| compound | symmetry | functional | remark | result |
|---|---|---|---|---|
| Ru2NiPtO8 | Immm | PET-OMat-S (machine-learned potential) | without LO-TO splitting | highest Γ-point phonon frequency 700 cm⁻¹ |
| TiZn6O8 | Fm-3m, #225 | PBEsol | - | min. optical phonon freq. at Γ (imag. as negative) 60.34 cm⁻¹; ε_∞ (isotropic average) 5.314; n_∞ (orientational average) 2.305; refractive index difference n_e − n_o 0.000 |
| CdHgZn3Te5 | Imm2 | r2SCAN | - | theoretical density 6.114 g/cm3; mean nearest-neighbour (NN) spacing 2.694 Å; unit-cell edge length a 4.436 Å; cell parameter along the b axis 4.436 Å; length of lattice vector c 31.66 Å; average distance from the Te site to its 4 nearest neighbors 2.727 Å |
| Ag4Hf4Sc3Y | Cm, #8 | r2SCAN | - | theoretical density 8.898 g/cm3; mean nearest-neighbour (NN) spacing 2.993 Å; unit-cell edge length a 6.520 Å; cell parameter along the b axis 9.914 Å; length of lattice vector c 8.074 Å; conventional-cell β 101.7 ° |